DFT results

Calculations on Fe5Ni6Zn in Immm with DFT-r2SCAN yield an iron 3d density of states at the Fermi energy per eV per iron atom of 0.65, a nickel 3d density of states at the Fermi energy per eV per nickel atom of 0.38 and a zinc 3d density of states at the Fermi energy per eV per zinc atom of 0.019.
With DFT-r2SCAN, we obtain for YMg2Cu2 in I4/mmm an unscreened free-electron (Drude) plasma energy of 6.29 eV, a smallest principal Drude plasma energy ħω_p of 6.15 eV, a lowest plasmon excitation energy of 11.56 eV, a localized surface plasmon resonance quality factor −ε1/ε2 at 633 nm of 0.83, a solar-weighted absorptance of an optically thick sample of 27 % and a light transmittance τv of a 10 nm layer of 37 %.